DFT results

formula & space group & method & result \\
\hline
rhombohedral CaFe$_{2}$SnO$_{6}$ & R3, no. 146 & DFT-HSE06 & calculated direct band gap 3.73 eV; calculated E$_{g}$^SOC 3.57 eV \\
rhombohedral FePdF$_{6}$ & R$\bar{3}$, no. 148 & DFT-HSE06 & calculated direct band gap 2.26 eV \\